Calculated properties

With r2SCAN+rVV10, we obtain for the magnesium orthosilicate (100)/monoclinic gallium oxide (100) interface a work of separation W<sub>sep</sub> of 1.19 J/m², a shortest distance across the interface of 1.95 Å and an interface dipole potential of -1.62 eV.